Calculated properties

Calculations on triclinic S3 Sb16 Se21 [P-1, #2] with DFT-HSE06 yield a calculated least direct gap of 1.53 eV.
Calculations on CaTiO3 [R-3] with DFT-HSE06 yield a calculated least direct gap of 5.44 eV. Measurements on CaTiO3 (orthorhombic perovskite, Pnma) find a smallest direct gap of 3.5 eV (Gamma-Gamma, approximate).